DFT results

crystal & space group & theory & remark & m$_{e}$* [m_0] \\
\hline
tetragonal LiCuSc$_{2}$S$_{4}$ & No. 121 & LDA & - & 1.19 \\
NaLiZnSiSe4 & Pc & HSE06 & - & 0.29 \\
monoclinic BaAlGaO$_{4}$ & No. 9 & AM05 & - & 0.41 \\
rhombohedral Ba$_{3}$Ta$_{2}$O$_{8}$ & No. 166 & PBEsol & - & 0.42 \\
trigonal Ti$_{2}$Si$_{3}$C$_{5}$ & No. 156 & r2SCAN & doubtful & 1.49 \\
hexagonal La$_{2}$ScAlO$_{6}$ & No. 187 & TASK & - & 0.59 \\
rhombohedral CsAg$_{2}$RhF$_{6}$ & No. 148 & MS2 & - & 0.54 \\
rhombohedral SrZnAsI & No. 166 & r2SCAN+D3(BJ) & - & 0.15 \\
orthorhombic Sr$_{3}$SnSe$_{4}$ & No. 65 & LDA & - & 0.28 \\
tetragonal Li$_{2}$InGaTe$_{4}$ & No. 121 & HSE06 & - & 0.16 \\
trigonal AgCs$_{2}$GaF$_{6}$ & No. 164 & PBEsol & - & 0.57 \\
rhombohedral Rb$_{2}$AuBr & No. 160 & PBEsol & - & 0.38 \\
rhombohedral Mg$_{2}$BeCdS$_{4}$ & No. 160 & r2SCAN & - & 0.37 \\
monoclinic La$_{4}$Te$_{2}$Se$_{2}$HF$_{3}$ & No. 8 & r2SCAN & - & 0.36 \\
tetragonal Ba$_{3}$TiSe$_{5}$ & No. 140 & PBEsol & - & 1.84 \\
rhombohedral NaCa$_{2}$AgBr$_{6}$ & No. 146 & r2SCAN & - & 0.39 \\
tetragonal Ca$_{4}$AsBiO & No. 107 & r2SCAN & - & 0.27 \\
orthorhombic CdLuNO & No. 51 & r2SCAN+D4 & - & 0.26 \\
orthorhombic RbHgAuS$_{2}$ & No. 67 & r2SCAN & - & 0.46 \\
monoclinic CsRbAu$_{2}$Te$_{2}$Se$_{4}$ & No. 5 & OFR2 & - & 0.34 \\
rhombohedral BeHgMg$_{2}$S$_{4}$ & No. 160 & r2SCAN-L & - & 0.28 \\
monoclinic LuInSi$_{2}$O$_{7}$ & No. 5 & MGGAC & - & 0.46 \\
monoclinic RbVOBr$_{2}$Cl$_{2}$ & No. 5 & SOGGA & - & 2.32 \\
orthorhombic Li$_{3}$TaSe$_{2}$Te$_{2}$ & No. 35 & PBEsol & doubtful & 1.32 \\